Computed values

amorphous ternary oxide containing gallium and zinc in a mole ratio of 2 to 1, Zn atom (neighbours O at 1.92, 1.96, 1.97 and 1.98 Å; nearest metal Ga at 2.87 Å; 4.61 Å from the defect) at an O vacancy (charge +1; the missing O was bonded to 3 Ga; nearest metals Ga at 1.6 Å, Ga at 1.9 Å, Ga at 2.1 Å, Zn at 3.2 Å and Ga at 3.2 Å) by LAK on r2SCAN geometries (remark: not checked against measurements; a learned potential made the glass; the isotropic part lacks core polarization; this form is never the stable one in HSE06) → isotropic ⁶⁷Zn hyperfine coupling 9.2 MHz, principal ⁶⁷Zn hyperfine value (smallest in size) 7.7 MHz, principal ⁶⁷Zn hyperfine value (middle in size) 8.3 MHz, principal ⁶⁷Zn hyperfine value (largest in size) 11.7 MHz